Calculated properties

gas-phase dissociation SnMe3(OAc)⁻ (rearranged) → SnMe3⁻ + OAc / ωB97M-V//ωB97X-D3(BJ) (remark: not checked against measurements; the ion is at best metastable) / dissociation energy at 0 K 2.59 eV
gas-phase dissociation ZnEt2(PMe3)⁺ → ZnEt2 + PMe3⁺ / ωB97M-V//ωB97X-D3(BJ) (remark: not checked against measurements) / dissociation energy at 0 K 1.38 eV